Simulation summary

Formula; Method; Remark; Harmonic free energy of adsorption at 10 Pa (200 °C) [eV]; Harmonic free energy of adsorption at 10 Pa (300 °C) [eV]; Harmonic free energy of adsorption at 10 Pa (400 °C) [eV]
adsorbed Br2 on Si-terminated tetragonal MoSi2(112); r2SCAN+rVV10//rev-vdW-DF2; the same calculation in rev-vdW-DF2 missed its lab check on binding energies; -0.45; -0.23; -0.01
CH3CCH adsorbed on Mo(111); r2SCAN+rVV10//rev-vdW-DF2; the same calculation in rev-vdW-DF2 missed its lab check on binding energies; -2.23; -1.96; -1.69
CH3CH(CH3)CH3 adsorbed on the nitrogen-terminated (10-11) face of epsilon-phase TaN; r2SCAN+rVV10//rev-vdW-DF2; the same calculation in rev-vdW-DF2 missed its lab check on binding energies; 0.35; 0.58; 0.82
SiI3N(C(CH3)(NCH3))(CH3) adsorbed on Si-terminated MnP-type RhSi(011) (axes b < a < c); rev-vdW-DF2; "this method missed its lab check on binding energies; a lower, chelated state may have been missed"; 0.14; 0.47; 0.80
CH3CH2NHCH3 adsorbed on the Ni(111) surface; r2SCAN+rVV10//rev-vdW-DF2; the same calculation in rev-vdW-DF2 missed its lab check on binding energies; -0.01; 0.25; 0.51
CO surface species on an Al3Ta(110) slab with aluminum termination; r2SCAN+rVV10//rev-vdW-DF2; the same calculation in rev-vdW-DF2 missed its lab check on binding energies; 0.22; 0.45; 0.68
HI adsorbed on Si-terminated Mo5Si3(110); optB88-vdW//rev-vdW-DF2; "the same calculation in rev-vdW-DF2 missed its lab check on binding energies; some starts fell apart, so it may be short-lived"; 0.63; 0.86; 1.09
cyclo-CH2CH2CH2CHCH adsorbed on the Si/Ti-terminated Ti5Si3(0001) surface; rev-vdW-DF2; "this method missed its lab check on binding energies; the program warned about an electronic state"; -0.67; -0.39; -0.11
SiF4 surface species on a CoSi2(111) slab with silicon termination; rev-vdW-DF2; this method missed its lab check on binding energies; 0.87; 1.08; 1.28
CH3NH2 adsorbed on Al/Co-terminated CoAl(110); r2SCAN+rVV10//rev-vdW-DF2; "the same calculation in rev-vdW-DF2 missed its lab check on binding energies; the slab's lower magnetic state isn't used"; -0.01; 0.24; 0.48
BH2Cl adsorbed on the Rh(111) surface; RPBE//rev-vdW-DF2; "the same calculation in rev-vdW-DF2 missed its lab check on binding energies; some starts fell apart, so it may be short-lived"; -0.27; -0.02; 0.23
I2 surface species on a NiSi2(111) slab with silicon termination; rev-vdW-DF2; this method missed its lab check on binding energies; 0.19; 0.42; 0.65